[transition-state theory on rev-vdW-DF2//r2SCAN+rVV10] a-SiO2 with a surface OH coverage of 4.1 per nm², tetrakis(dimethylamido)hafnium adsorbed on a full inhibitor layer of octylphosphonic acid (bound by OctPO3H2 + OH* → PC8H18O3* + H2O; 4.1 per nm²), 1.45 nm² supercell (remark: not checked against measurements; one patch of a glass that a learned potential made; the slab has a lower form; with estimated vibrations): log10 of the rate constant of molecular desorption in s⁻¹ (150 °C) = 12.4
[transition-state theory on optB88-vdW//r2SCAN+rVV10] clean W(110) surface, bis(diethylamino)silane adsorbed on a full inhibitor layer of butanethiol (bound by BuSH → C4H9S* + ½ H2; 6.1 per nm²), 1.48 nm² supercell (remark: not checked against measurements; with estimated vibrations): log10 of the rate constant of molecular desorption in s⁻¹ (150 °C) = 12.3
[transition-state theory on optB88-vdW//r2SCAN+rVV10] bare Cu(111), (ethylcyclopentadienyl)(pyrrolyl)ruthenium adsorbed on a full inhibitor layer of butanethiol (bound by BuSH → C4H9S* + ½ H2; 6.1 per nm²), less one molecule per cell,, 1.48 nm² cell (remark: not checked against measurements; with estimated vibrations): log10 of the rate constant of molecular desorption in s⁻¹ (150 °C) = 9.1, log10 of the rate constant of molecular desorption in s⁻¹ (250 °C) = 10.8, log10 of the rate constant of molecular desorption in s⁻¹ (350 °C) = 11.9
[transition-state theory on rev-vdW-DF2//r2SCAN+rVV10] clean (100) surface of TiN, trimethylindium adsorbed on a full inhibitor layer of aniline (bound by aniline → C6H6N* + ½ H2; 4.5 per nm²), 1.78 nm² supercell (remark: not checked against measurements; with estimated vibrations): log10 of the rate constant of molecular desorption in s⁻¹ (150 °C) = 12.4
[transition-state theory on r2SCAN+rVV10] clean Ru(0001) surface, tetrakis(dimethylamido)hafnium adsorbed on a full inhibitor layer of butylsilane (bound by SiH3(nBu) → SiC4H10* + H2; 6.3 per nm²), 1.57 nm² supercell (remark: not checked against measurements; the reference layer relaxed to a lower form; with estimated vibrations): log10 of the rate constant of molecular desorption in s⁻¹ (150 °C) = 12.5